DFT results

Compound  Case  Theory  Remark  Change in adsorption energy from the clean surface (positive if weaker) [eV]
CH3CH2I adsorbed on Ru(0001) precovered with 1.3 cod per nm²  1.59 nm² cell, cod: 1,5-cyclooctadiene  optB88-vdW//rev-vdW-DF2  the same calculation in rev-vdW-DF2 missed its lab check on clean surfaces; the clean surface's cell may differ in width  0.16